Q: What does PBEsol give for IrAgCu3 in Cm (+3.6% biaxial strain in the (001) plane)?
A: The electronic DOS in a window of about ±0.2 eV centered on the Fermi energy is 0.597 states/eV per atom, the strain energy per atom is 35.79 meV atom⁻¹ and the average in-plane normal stress (+ tensile, − compressive) is 10.95 GPa.

Q: What does r²SCAN give for monoclinic Ba$_2$BiSbO$_6$ (+3% strain applied along the [100] axis)?
A: The a-axis lattice constant is 10.78 Å, the unit cell dimension b is 6.004 Å, the lattice parameter c is 6.135 Å, the density is 7.314 g cm⁻³, the average nearest-neighbor distance is 2.181 Å and the d$_{min}$(O–first shell) is 2.002 Å.

Q: What does LDA give for Ga2Al4P3As3 in P3m1?
A: The formation enthalpy is -0.45 eV atom⁻¹.

Task: estimate the HSE06+D3(BJ) result for trigonal ZrTiSe$_2$Te$_2$ in No. 156.
Answer: elastic tensor component C$_{33}$ 56.91 GPa, elastic tensor component C$_{44}$ 24.48 GPa and Poisson's ratio (Voigt–Reuss–Hill average) 0.203